First-principles data

## IrCu2Ti in F-43m
DFT (PBE) results
density: 11.04 g/cm³
mean distance to the nearest neighbour: 2.617 Å
lattice constant a: 6.045 Å
mean distance from the Ir site to its 8 nearest neighbours: 2.617 Å

## ZrSiO₄ in F4̄3m, #216
DFT (PBE) results
density: 2.135 g/cm³
mean distance to the nearest neighbour: 1.689 Å
lattice constant a: 8.293 Å
mean distance from the Zr site to its 4 nearest neighbours: 1.956 Å
experiment: ZrSiO4 (phase not stated): density 4.6 g/cm³ (293 K)

## NaAlH₄ in I4̄m2, #119
DFT (PBE) results
density: 1.226 g/cm³
mean distance to the nearest neighbour: 1.786 Å
lattice constant a: 6.649 Å
lattice constant c: 3.309 Å
mean distance from the Na site to its 8 nearest neighbours: 2.504 Å
experiment: NaAlH4 (phase not stated): density 1.28 g/cm³ (experimental density, tetragonal)

## PbSi₂ in I4/mmm, #139
DFT (PBEsol) results
density: 7.120 g/cm³
mean distance to the nearest neighbour: 2.693 Å
lattice constant a: 3.379 Å
lattice constant c: 10.76 Å
mean distance from the Pb site to its 14 nearest neighbours: 3.304 Å

## Al₂TaPO₈ in P2, #3
r2SCAN meta-GGA results
density: 6.053 g/cm³
mean distance to the nearest neighbour: 1.774 Å
lattice constant a: 4.357 Å
lattice constant b: 5.264 Å
lattice constant c: 4.710 Å
β of the conventional cell: 90.26 °

## Ag₂PtF₆ in P3̄m1, #164
DFT (PBE) results
density: 6.901 g/cm³
mean distance to the nearest neighbour: 2.131 Å
lattice constant a: 5.757 Å
lattice constant c: 4.399 Å
mean distance from the Ag site to its 12 nearest neighbours: 2.815 Å

## MgZn3Se4 in Pmm2
DFT (PBE) results
density: 4.555 g/cm³
mean distance to the nearest neighbour: 2.498 Å
lattice constant a: 4.099 Å
lattice constant b: 8.214 Å
lattice constant c: 5.807 Å
mean distance from the Se site to its 4 nearest neighbours: 2.514 Å

## CsPbBr₂I in Imma, #74, C2/m-ordered
DFT (PBEsol) results
density: 4.832 g/cm³
mean distance to the nearest neighbour: 3.229 Å
lattice constant a: 8.588 Å
lattice constant b: 11.72 Å
lattice constant c: 8.564 Å

## LaHg2 in P6/mmm
DFT (PBEsol) results
density: 11.81 g/cm³
mean distance to the nearest neighbour: 3.048 Å
lattice constant a: 4.995 Å
lattice constant c: 3.514 Å
mean distance from the Hg site to its 3 nearest neighbours: 2.884 Å
experiment: a = 4.958, c = 3.64 Å (AlB2 type)

## Ba₂CaZr₃O₉ in P3̄m1, #164
r2SCAN meta-GGA results
density: 5.572 g/cm³
mean distance to the nearest neighbour: 2.254 Å
lattice constant a: 5.908 Å
lattice constant c: 7.221 Å
mean distance from the Zr site to its 6 nearest neighbours: 2.088 Å

## Pd in Fm-3m
DFT (PBEsol) results
remark: doubtful
density: 12.11 g/cm³
experiment: density 12 g/cm³ (at STP)

## ZnSnSe₂ in P6̄m2, #187
rev-vdW-DF2 results
density: 4.593 g/cm³
mean distance to the nearest neighbour: 2.575 Å
lattice constant a: 4.015 Å
lattice constant c: 17.72 Å
mean distance from the Se site to its first shell of neighbours: 2.610 Å